Simulation summary

compound & space group & case & lab value & method & remark & result \\
\hline
cubic palladium & Fm-3m, cubic & (001) surface plane, t$_{film}$ = 3.9 Å & Pd (fcc, Fm-3m): mean surface energy 2.1 J/m² & EAM (force field) & - & E$_{surf}$ 1.36 J m⁻² \\
orthorhombic ordered WGe$_{0.5}$Si$_{1.5}$ & Amm2, orthorhombic & point defect $\mathrm{V_{Si}}$ (q = 0) (next to 5 Si and 5 W), pure-element reservoirs, 36-atom supercell & - & PBE & - & energy of formation 2.33 eV \\
Ag2AlGaAs2I2 & C2 & (100) surface, 12.3 Å film & - & PBEsol & - & E$_{surf}$ 0.43 J m⁻² \\
orthorhombic AlGaNSb & P222$_{1}$, orthorhombic & - & - & PBEsol & - & atomic volume 18.3 Å³ per atom \\
CuPt-ordered InGaP2 & R3m & - & - & PBEsol+D3(BJ) & doubtful: it includes the strain energy of another functional's geometry & ΔH$_{f}$ -0.22 eV/atom \\
rhombohedral ordered KCl$_{0.75}$Br$_{0.25}$ & R-3m, rhombohedral & point defect $\mathrm{Ca_{K}}$ (next to 6 Cl), +1% biaxial strain in the (0001) plane (cubic {111}), 1 in 16 substituted & - & PBE & - & theoretical widest gap in the density of states around E$_{F}$ 4.384 eV; theoretical HOMO-LUMO energy gap ΔE$_{HL}$ 0.000 eV \\
monoclinic GeSi$_{11}$ & Cm, monoclinic & point defect $\mathrm{V_{Si}}$ (q = 0) (site 11 of 11), supercell of 36 atoms, under germanium-rich conditions & - & PET-OMat-S (machine-learned potential) & - & energy of formation 3.56 eV \\
SnGe2SiO8 & Imm2 & - & - & PBEsol & - & length of lattice vector a 6.253 Å; unit-cell parameter b 6.371 Å; lattice constant c 5.852 Å; theoretical density 5.984 g/cm^3; mean nearest-neighbour (NN) spacing 1.849 Å; mean separation ⟨d⟩ between germanium and its 6 closest neighbors 1.912 Å \\
cubic Cu$_{4}$OSe & P-43m, cubic & (110) surface plane, t$_{film}$ = 9.9 Å & - & MACE-MPA-0 (machine-learned potential) & - & E$_{surf}$ 0.23 J m⁻² \\
monoclinic NbTaY$_{2}$O$_{8}$ & C2, monoclinic & point defect $\mathrm{V_{O}}$ (q = 0) (site 1 of 4), pure-element reservoirs, 24-atom supercell & - & PBEsol & - & energy of formation 5.89 eV \\
tetragonal Al$_{3}$Ru$_{2}$ & I4/mmm, tetragonal & (001) surface plane, t$_{film}$ = 7.1 Å & - & optB86b-vdW & - & electron work function 3.48 eV \\
monoclinic WNbS$_{4}$ & Cm, monoclinic & - & - & LDA & - & DOS near E$_{F}$ (about ±0.2 eV) 0.469 states/eV per atom \\
tetragonal TiHfPb$_{2}$O$_{6}$ & I4/m, tetragonal & - & - & PBEsol & doubtful: it includes the strain energy of another functional's geometry & ΔH$_{f}$ -2.44 eV/atom \\
MgZnO2 & P3m1 & (11-20) surface, 6.6 Å film & Mg0.5Zn0.5O (alloy): band gap 4.5 eV (film) & HSE06@PBE & - & theoretical bandgap energy 3.92 eV \\
Ca2SnPCl3 & P4/mmm & - & - & PBEsol & - & DOS near E$_{F}$ (about ±0.4 eV) 0.129 states/eV per atom \\
orthorhombic NiPdSi$_{2}$ & Pmc2$_{1}$, orthorhombic & (010) surface plane, t$_{film}$ = 11.7 Å & - & PBEsol & - & mean nearest-neighbour (NN) spacing 2.325 Å; slab thickness between the outermost nuclei 10.51 Å; minimum interatomic distance 2.282 Å \\
epsilon-tantalum mononitride & P-62m, hexagonal & - & - & PBE & - & DOS near E$_{F}$ (about ±0.2 eV) 0.093 states/eV per atom \\
MnFeNi & P3m1 & (11-20) surface, 4.9 Å film & - & r2SCAN & doubtful: it includes the strain energy of another functional's geometry & E$_{surf}$ 3.09 J m⁻² \\
Rb2SBr3I3 & R3m & - & - & PBEsol & doubtful & effective mass of electrons 0.25 m0 \\
orthorhombic ordered Ge$_{0.5}$Si$_{0.5}$O$_{2}$ & Cmmm, orthorhombic & point defect $\mathrm{V_{O}}$ (q = 0) (next to 2 Ge and 1 Si), pure-element reservoirs, 24-atom supercell & - & vdW-DF-cx & doubtful: it includes the strain energy of another functional's geometry & energy of formation 4.51 eV \\
trigonal Mg$_{3}$O$_{2}$Se & P-3m1, trigonal & (11-20) surface plane, t$_{film}$ = 6.6 Å & - & SevenNet-l3i5 (machine-learned potential) & - & E$_{surf}$ 0.36 J m⁻² \\
CuAlSnO4 & Imma & - & - & SevenNet-0 (machine-learned potential) & - & bulk modulus 127 GPa \\
GeBi2Te4 & R-3m & sheet, 1 layer & - & optB86b-vdW & - & electron affinity χ 4.32 eV \\
rhombohedral FeBi$_{2}$ScO$_{6}$ & R3, rhombohedral & point defect $\mathrm{V_{O}}$ (q = 0) (site 1 of 2), 30-site supercell & - & PBEsol & not the ground state; doubtful: the moment doesn't fit the electron count, so bands are partly filled on this k-mesh & total spin magnetic moment of the cell 13.38 Bohr magnetons; max. atomic spin moment m$_{s}$ 3.586 Bohr magnetons \\
Ag2InN2I & I-4m2 & - & - & PBEsol & - & atomic volume 17.2 Å³ per atom \\
tetragonal Sr$_{4}$As$_{2}$O & I4/mmm, tetragonal & (100) surface plane, t$_{film}$ = 7.3 Å & - & PBE & - & mean nearest-neighbour (NN) spacing 2.753 Å; slab thickness between the outermost nuclei 5.355 Å; minimum interatomic distance 2.436 Å \\
nevskite (bismuth monoselenide) & - & point defect $\mathrm{Pb_{Bi}}$ (site 1 of 3), substitution level 1/18 & - & r²SCAN+rVV10 & doubtful: the moment doesn't fit the electron count, so bands are partly filled on this k-mesh & total spin magnetic moment of the cell 0.556 Bohr magnetons; max. atomic spin moment m$_{s}$ 0.066 Bohr magnetons \\
gamma-CuTi-type AgZr & - & (110) surface plane, t$_{film}$ = 4.9 Å & - & EAM (force field) & - & E$_{surf}$ 1.33 J m⁻² \\
ZrTaNbGa9 & Cm & - & - & WC & - & DOS near E$_{F}$ (about ±0.4 eV) 0.222 states/eV per atom \\
GeSi2N4 & Cc & neutral Ge vacancy, 28-atom cell, from the pure elements & - & TPSS & doubtful: it includes the strain energy of another functional's geometry & energy of formation 7.79 eV \\
tetragonal RhRu & P4/mmm, tetragonal & - & - & PET-OMAD-S (machine-learned potential) & - & bulk modulus 299 GPa \\
monoclinic ordered Hf$_{0.5}$Zr$_{0.5}$O$_{2}$ & P2$_{1}$, monoclinic & (001) surface plane, t$_{film}$ = 5.3 Å & - & HSE06@PBE & - & theoretical bandgap energy 3.74 eV \\